First-principles data

ZrTiMoLi (F-43m) by DFT (PBEsol) → formation enthalpy 0.10 eV atom⁻¹
LaGa3Al4 (P4/mmm) by N12 → formation enthalpy -0.30 eV atom⁻¹
Na2Li2PtO4 (C2/m) by SevenNet-0 (machine-learned potential) → Hill-averaged shear modulus GH 34.41 GPa, Young's modulus (Voigt–Reuss–Hill average) 87.34 GPa, Poisson's ratio (Voigt–Reuss–Hill average) 0.269, polycrystalline P-wave velocity 4.661 km/s, isotropic aggregate VS 2.620 km/s, Debye temperature (elastic) 381.9 K
Au2HgGeTe4 (I-42m) by PET-MAD-S 1.6 (machine-learned potential) → volume per atom 31.7 Å3/atom
Al2SiSe (I-42d) by HSE06 hybrid DFT → computed minimum direct band gap 1.995 eV
CuPdIn (C2/m) by HSE06 hybrid DFT → volume per atom 16.0 Å3/atom
CdSb2 (I4122) by DFT (PBEsol) → electronic density of states near the Fermi level (within about 0.2 eV) 0.149 states/eV per atom, Hill-averaged shear modulus GH 14.42 GPa, Young's modulus (Voigt–Reuss–Hill average) 38.14 GPa, second-order elastic constant C11 39.44 GPa, second-order elastic constant C12 31.43 GPa, second-order elastic constant C13 31.16 GPa
Rb2Ca2SbBi (P4mm), +3% uniaxial strain along [100], other dimensions held by HISS+SOC → computed minimum direct band gap 1.492 eV
germanium disulphide (I-42d), -2.4% uniaxial strain along [110] by r2SCAN meta-GGA → wavenumber of the lowest-lying optical phonon at the Brillouin zone centre (negative if imaginary) 101.8 cm^-1
LaTaNbIr2 (I-4m2) by PET-OMAD-S (machine-learned potential) → formation enthalpy -0.49 eV atom⁻¹
calcium silicon nitride (I-42d) by DFT-LDA → reciprocal of the direction-averaged inverse hole effective mass 1.250 m_0
V4SeS7 (R3m) by rev-vdW-DF2 → electronic density of states near the Fermi level (within about 0.4 eV) 0.641 states/eV per atom, spin polarization P close to the Fermi level 12.25 %, max. atomic spin moment ms 0.655 μB
CsRbSe (F-43m) by PBEsol+D3(BJ) (remark: doubtful) → reciprocal of the direction-averaged inverse hole effective mass 2.219 m_0
RbAcTe2 (P63/mmc), on the lattice of CsAcTe2 by r2SCAN meta-GGA → wavenumber of the lowest-lying optical phonon at the Brillouin zone centre (negative if imaginary) 17.95 cm^-1, direction-averaged optical dielectric constant 4.857, n∞ (orientational average) 2.204, optical anisotropy Δn (ne − no) -0.251
Cr4Pd (Fmmm), on the lattice of V4Pd by PET-OMat-S (machine-learned potential) → wavenumber of the lowest-lying optical phonon at the Brillouin zone centre (negative if imaginary) -84.01 cm^-1
CsRb5Au2Br4 (C2/m), -1.5% biaxial strain in the (001) plane by PET-OMAD-S (machine-learned potential) → volume per atom 40.7 Å3/atom
epsilon-titanium(II) oxide, -1.6% biaxial strain in the (10-10) plane by HSE06 hybrid DFT → wavenumber of the lowest-lying optical phonon at the Brillouin zone centre (negative if imaginary) 266.2 cm^-1
ScGa2AlN4 (Cmmm) by r2SCAN meta-GGA → a-axis length 6.030 angstrom, cell parameter along the b axis 8.473 angstrom, c 3.021 angstrom, ρ 5.754 g/cm3, average nearest-neighbour interatomic distance 2.082 angstrom, shortest Ga nearest-neighbour distance 2.120 angstrom
MgPb4Se3S2 (Immm) by DFT (PBEsol) (remark: doubtful: the cell and its end members may not have kept one structure) → alloy formation enthalpy from the Immm parent compounds MgPb4S5 and MgPb4Se5 9.367 meV atom⁻¹
ErCu4Zn (F-43m) by PET-OMat-S (machine-learned potential) → Hill-averaged shear modulus GH 45.46 GPa, Young's modulus (Voigt–Reuss–Hill average) 118.7 GPa, second-order elastic constant C11 153.8 GPa, second-order elastic constant C12 75.49 GPa, second-order elastic constant C44 50.21 GPa, Poisson's ratio (Voigt–Reuss–Hill average) 0.305
wurtzite CdTe (P63mc), +3% biaxial strain in the (11-20) plane, other dimensions held by r2SCAN meta-GGA → wavenumber of the lowest-lying optical phonon at the Brillouin zone centre (negative if imaginary) 32.40 cm^-1
AgZnVO4 (I-4), -0.8% biaxial strain in the (100) plane by DFT-LDA → volume per atom 14.3 Å3/atom
ZrNiSi (P4/nmm) by HISS+SOC → electronic density of states near the Fermi level (within about 0.2 eV) 0.354 states/eV per atom
TcNiPdSe6 (P312) by HSE06 hybrid DFT → electronic density of states near the Fermi level (within about 0.2 eV) 0.276 states/eV per atom, spin polarization P close to the Fermi level -46.43 %, max. atomic spin moment ms 2.214 μB